vdW-DF3-opt1 gives a (10$\bar{1}$1) slab of W$_7$Ni$_6$ [R$\bar{3}$m] (thickness t = 8.1 Å) an E$_{vac}$ − E$_F$ of 4.8 eV. r2SCAN+SOC gives the (111) surface of Hf6Zr2N [Fm-3m] (10.3 Å film) an E$_{vac}$ − E$_F$ of 4.5 eV. DFT-r2SCAN predicts that a (0 0 1) slab of Mg$_2$IrZn$_2$ [C2/c] (thickness t = 9.9 Å) has an E$_{vac}$ − E$_F$ of 4.0 eV. DFT-r2SCAN gives a (10$\bar{1}$0) slab of CoAl$_5$ [P$\bar{3}$m1] (thickness t = 9.7 Å) an E$_{vac}$ − E$_F$ of 4.2 eV. MS0 predicts that a (1 1 0) slab of MgAu$_8$Ga$_2$ [C2/m] (thickness t = 7.7 Å) has an E$_{vac}$ − E$_F$ of 5.0 eV. MS1 gives a (1 0 0) slab of BaPt$_2$Al$_2$ [P4/nmm] (thickness t = 4.4 Å) an E$_{vac}$ − E$_F$ of 3.0 eV. r2SCAN+SOC predicts that a (1 1 0) slab of Ca$_5$Au$_4$Ge [P4/mmm] (thickness t = 10.0 Å) has an E$_{vac}$ − E$_F$ of 3.0 eV. DFT-HSE06 gives a (1 0 0) slab of LaO$_2$ [P$\bar{1}$] (thickness t = 8.8 Å) an E$_{vac}$ − E$_F$ of 5.4 eV. DFT-PBEsol predicts that a (10$\bar{1}$0) slab of Hf$_6$NiSe$_2$ [P$\bar{6}$2m] (thickness t = 12.7 Å) has an E$_{vac}$ − E$_F$ of 3.8 eV. r2SCAN+rVV10 predicts that a freestanding sheet of ScGeTe$_4$ [Cmc2$_1$] (1 layer thick) has an E$_{vac}$ − E$_F$ of 5.1 eV. vdW-DF2 gives a (10$\bar{1}$0) slab of Pd$_5$Ni [R32] (thickness t = 4.0 Å) an E$_{vac}$ − E$_F$ of 4.7 eV. DFT (LDA) gives a (10-10) film of SnAs (about 10 Å thick) an E$_{vac}$ − E$_F$ of 5.0 eV. DFT-PBEsol predicts that a (1 1 0) slab of Rb$_2$AgNiF$_6$ [Fm$\bar{3}$m] (thickness t = 8.9 Å) has an E$_{vac}$ − E$_F$ of 5.5 eV. DFT-r2SCAN predicts that a (0 1 0) slab of In$_4$HgTe$_3$ [P2/c] (thickness t = 8.7 Å) has an E$_{vac}$ − E$_F$ of 4.7 eV. r2SCAN+D3(BJ)-ATM predicts that a freestanding sheet of Ta$_2$Pt$_3$S$_2$Se$_8$ [C2/m] (2 layers thick) has an E$_{vac}$ − E$_F$ of 5.4 eV. DFT-r2SCAN predicts that the (0001) surface of Ba3CrN3 [P63/m] (13.5 Å film) has an E$_{vac}$ − E$_F$ of 2.2 eV.